Calculations on MeSH adsorbed on bare Cu(111) (coverage 1.14 × 10¹⁴ cm⁻², molecular state) with vdW-DF2 yield a minimum S-Cu distance between adsorbate S and surface Cu of 2.57 Å.